crystal	space group	case	theory	remark	electron effective mass [m_0]	measured
Mg3Cd4HgSe8	Pm	-	revPBE+D3	-	0.12	-
BiF3	Pnma	-	GGA-PBE	-	1.15	-
Cu6Na3K3As4	Cm, #8	-	GGA-PBEsol	doubtful	0.33	-
ZnCdCl2Br2	Cm, #8	+1% (100) biaxial strain	r²SCAN+D3(BJ)	-	0.33	-
LuIn3O6	Cm	-	GGA-PBE	-	0.22	-
InScY2N4	I4/mmm, #139	-	mBJ	-	0.23	-
La2SiGeO7	Cm, #8	-	r²SCAN	-	0.54	-
β-K2CO3	-	under uniaxial strain of +1% in the [010] direction	r²SCAN	-	0.59	-
Sn2SiGeO8	Pmmm, #47	+1% strain along [100], no Poisson relaxation	r²SCAN	-	0.25	-
3C-SiC	F-43m	-	GFN1-xTB (tight binding)	-	0.43	electron mass = 0.32 m_e (3C, conductivity)
GeSiO4	P6_3mc, #186	-	GGA-PBEsol	-	0.47	-
Pb3Mg2Se5	I4/mmm, #139	under uniaxial strain of +1.6% in the [100] direction	optB88-vdW	-	0.22	-
CsAuF2	R-3m	-	revPBE	-	0.53	-
WSn2O5	C2/m, #12	-	GGA-PBE	-	0.83	-
HgPb3Te4	R3m, #160	-	r²SCAN	-	0.12	-
TlRbBr4	P2_1/c, #14	-	GGA-PBEsol	-	0.44	-